{"formula": "HfIr3(1 1 1) surface", "sg": "Pm-3m", "case": "9.1 Å film", "xc": "PET-MAD-S 1.6 (machine-learned potential)", "γ_surf [J m-2]": 2.70}
{"formula": "VBC", "sg": "P-6m2", "case": "(11-20) surface, 5.5 Å film", "xc": "LDA", "γ_surf [J m-2]": 2.14}
{"formula": "C2GeSi2Sn(1 0 0) surface", "sg": "I-4m2", "case": "5.3 Å film", "xc": "PBE", "γ_surf [J m-2]": 1.29}
{"formula": "N3Nb2RuW(1 0 0) surface", "sg": "Imm2", "case": "6.3 Å film", "xc": "PET-MAD-S 1.6 (machine-learned potential)", "γ_surf [J m-2]": 1.81}
{"formula": "In3AlGaN2Sb3", "sg": "Cm", "case": "(010) surface, 8.0 Å film", "xc": "PET-MAD-S 1.6 (machine-learned potential)", "γ_surf [J m-2]": 0.29}
{"formula": "CNNaO(11-20) surface", "sg": "R3m", "case": "3.5 Å film", "xc": "PBE", "remark": "doubtful: it includes the strain energy of another functional's geometry", "γ_surf [J m-2]": 0.24}
{"formula": "MoN2Nb(11-20) surface", "sg": "P-6m2", "case": "4.3 Å film", "xc": "PBE", "remark": "doubtful: it includes the strain energy of another functional's geometry", "γ_surf [J m-2]": 2.50}
{"formula": "BiBrCdS2(0 1 0) surface", "sg": "C2/m", "case": "6.0 Å film", "xc": "PET-MAD-S 1.6 (machine-learned potential)", "γ_surf [J m-2]": 0.58}
{"formula": "Fe3NiP2(1 0 0) surface", "sg": "Pmn21", "case": "7.0 Å film", "xc": "WC", "remark": "doubtful: it includes the strain energy of another functional's geometry", "γ_surf [J m-2]": 2.47}
{"formula": "ZnSnO3", "sg": "C2/m", "case": "(001) surface, 7.5 Å film", "xc": "PBEsol", "γ_surf [J m-2]": 0.92}
{"formula": "lanthanum copper oxysulfide(11-20) surface", "sg": "P-6m2", "case": "6.0 Å film", "xc": "PET-MAD-S 1.6 (machine-learned potential)", "γ_surf [J m-2]": 0.45}
{"formula": "ordered Sr0.5Ca0.5O(11-20) surface", "sg": "P-6m2", "case": "8.5 Å film", "xc": "PBE", "remark": "doubtful: it includes the strain energy of another functional's geometry", "γ_surf [J m-2]": 1.07}
{"formula": "α-cristobalite-like carbon dioxide(0 0 1) surface", "case": "7.1 Å film", "xc": "PBE", "γ_surf [J m-2]": -0.73}
{"formula": "AsGaIn2P2(1 0 0) surface", "sg": "Imm2", "case": "4.2 Å film", "xc": "LDA", "remark": "doubtful: it includes the strain energy of another functional's geometry", "γ_surf [J m-2]": 0.66}
{"formula": "B20 RuGe", "sg": "P213", "case": "(001) surface, 4.9 Å film", "xc": "PET-OMAD-S (machine-learned potential)", "γ_surf [J m-2]": 1.46}
{"formula": "CNNbW(0 1 0) surface", "sg": "Cm", "case": "8.7 Å film", "xc": "CHGNet 0.3.0 (machine-learned potential)", "γ_surf [J m-2]": 1.70}